First-principles data

Formula & System & Method & Remark & Result \\
\hline
hydroxylated m-ZrO$_{2}$($\bar{1}$11) at a bridging OH coverage of 4.5 nm⁻² & C atom (in C6H16HfN2; bonded to 3 H and C; one of 2 alike) of the adsorbed product of the step O-H* + O-Hf(NEtMe)3* → (O)2Hf(NEtMe)2* + HNEtMe (earlier: Hf(NEtMe)4 binds at O-H and loses NEtMe as HNEtMe), surface concentration Γ = 0.75 nm⁻² & r2SCAN+rVV10 & the product may have lower forms & bond length d(C-H) 1.09 Å; carbon–carbon bond length 1.52 Å; z − z(top heavy atom of the adsorbate-free surface) 4.4 Å \\
α-cristobalite SiO$_{2}$(101) surface with 4.9 single silanol groups per nm² & C atom (in C6H8Ir; bonded to H, 2 C and Ir; one of 4 alike) of the adsorbed product of the step O-H* + Ir(MeCp)(chd) → O-Ir(chd)* + MeCpH (chd = 1,3-cyclohexadiene), surface concentration Γ = 0.61 nm⁻² & r2SCAN+rVV10 & the product may have lower forms & bond length d(C-H) 1.09 Å; shortest C–C bond 1.44 Å; longest C–C bond length 1.51 Å; bond length d(C-Ir) 2.07 Å; z − z(top heavy atom of the adsorbate-free surface) 2.5 Å \\
pristine GaN(10$\bar{1}$0) & C atom (bonded to 3 H and C) of intact adsorbed EtSH, surface concentration Γ = 1.01 nm⁻² & r2SCAN+rVV10 & at best metastable, as a reacted form is lower & bond length d(C-H) 1.09 Å; carbon–carbon bond length 1.52 Å; z − z(top heavy atom of the adsorbate-free surface) 3.4 Å \\